Computed values

Calculations on Mg₂ZnO₃ (100) (Cmc2₁, No. 36) (14.7 Å thick) with hybrid DFT (HSE06) yield a theoretical band-gap energy of 4.14 eV. With HSE12s, we obtain for Li2NiO2 (P-3m1) a theoretical band-gap energy of 6.07 eV. Calculations on Pd₂Ag₅ (001) (C2/c, No. 15) (11.0 Å thick) with DFT (r2SCAN) yield a theoretical band-gap energy of 0.00 eV. With hybrid DFT (HSE06), we obtain for the (010) surface of Y3Sc2AlN6 (C2/m) (9.8 Å film) a theoretical band-gap energy of 1.88 eV. With hybrid DFT (HSE06), we obtain for SrRuPb₂O₆ (P2₁/c, No. 14) a theoretical band-gap energy of 0.00 eV. Calculations on ordered In₀.₅Ga₀.₅P (Cm, No. 8) with hybrid DFT (HSE06) yield a theoretical band-gap energy of 1.76 eV. Measurements on In0.5Ga0.5P (phase not stated) find a band gap of 1.86 eV (lattice-matched to GaAs; varies with ordering). Calculations on GdGa₂ (P6/mmm, No. 191) with HSEsol yield a theoretical band-gap energy of 0.00 eV. With hybrid DFT (HSE06), we obtain for GdPd₂In (110) (Fm3̄m, No. 225) (7.1 Å thick) a theoretical band-gap energy of 0.00 eV.